Simulation summary

* HfSnO4 (I-4m2): r2SCAN k²_max (thickness-shear mode) 0.2 %, maximum effective transverse piezoelectric stress constant of a clamped thin film 0.26 C m⁻², largest energy harvesting figure of merit e31,f²/ε 0.75 GPa
* bismuth telluride (Bi₂Te₃) (No. 160): r2SCAN+rVV10 and r2SCAN k²_max (thickness-shear mode) 0.9 %, maximum effective transverse piezoelectric stress constant of a clamped thin film 0.18 C m⁻², largest energy harvesting figure of merit e31,f²/ε 0.11 GPa
* YInTeO6 (P312): r2SCAN k²_max (thickness-shear mode) 0.7 %, maximum effective transverse piezoelectric stress constant of a clamped thin film 0.38 C m⁻², largest energy harvesting figure of merit e31,f²/ε 1.4 GPa
* MnSb₃(PO₄)₆ (No. 1): r2SCAN+U and HSE06 k²_max (thickness-shear mode) 1.4 %, maximum effective transverse piezoelectric stress constant of a clamped thin film 0.31 C m⁻², largest energy harvesting figure of merit e31,f²/ε 1.6 GPa
* Li2TaNbO6 (P4mm): r2SCAN k²_max (thickness-shear mode) 11.6 %, maximum effective transverse piezoelectric stress constant of a clamped thin film 1.20 C m⁻², largest energy harvesting figure of merit e31,f²/ε 9.1 GPa
* LiB6C (Amm2): r2SCAN k²_max (thickness-shear mode) 0.9 %, maximum effective transverse piezoelectric stress constant of a clamped thin film 0.34 C m⁻², largest energy harvesting figure of merit e31,f²/ε 1.9 GPa
* Na2CoGeO4 (Pc): r2SCAN+U and HSE06 k²_max (thickness-shear mode) 23.3 %, maximum effective transverse piezoelectric stress constant of a clamped thin film 1.09 C m⁻², largest energy harvesting figure of merit e31,f²/ε 18.1 GPa
* CrVAsO₆ (No. 102): r2SCAN+U and HSE06 k²_max (thickness-shear mode) 0.8 %, maximum effective transverse piezoelectric stress constant of a clamped thin film 0.65 C m⁻², largest energy harvesting figure of merit e31,f²/ε 2.3 GPa